First-principles data

Crystal, Space group, Case, Functional, Result, expt.
monoclinic MnFe2Ni3, C2/m, -, MEAM (force field), Hill-averaged shear modulus GH 67.95 GPa; modulus of elasticity (Hill average) 180.1 GPa; Poisson's ratio from the Hill-averaged bulk and shear moduli 0.326; longitudinal sound velocity vl (polycrystalline) 5.659 km s⁻¹; polycrystalline transverse sound velocity 2.878 km s⁻¹; Debye characteristic temperature from elastic data 424.7 K, -
trigonal Ba2LaTi3O9, P-3m1, -, PET-OMat-S (machine-learned potential), Hill-averaged shear modulus GH 94.50 GPa; modulus of elasticity (Hill average) 239.0 GPa; single-crystal elastic constant C11 300.1 GPa; single-crystal elastic constant C12 104.2 GPa; single-crystal elastic constant C13 102.7 GPa; single-crystal elastic constant C33 302.2 GPa, -
cubic TiO2, Fm-3m, on the lattice of ZrO2, DFT (PBEsol), Hill-averaged shear modulus GH 56.35 GPa; modulus of elasticity (Hill average) 148.0 GPa; single-crystal elastic constant C11 401.1 GPa; single-crystal elastic constant C12 -2.49 GPa; single-crystal elastic constant C44 14.61 GPa, "unstrained TiO2 (phase not stated): Young's modulus = 280 GPa (typical, dense ceramic); unstrained TiO2 (rutile, P42/mnm): shear modulus = 112.04 GPa (single crystal, 298 K, Hill average from single-crystal constants, ultrasonic pulse)"
cubic NaLiMn4S8, F-43m, -, MACE-MPA-0 (machine-learned potential), Hill-averaged shear modulus GH 14.69 GPa; modulus of elasticity (Hill average) 40.51 GPa; single-crystal elastic constant C11 68.33 GPa; single-crystal elastic constant C12 49.31 GPa; single-crystal elastic constant C44 19.67 GPa, -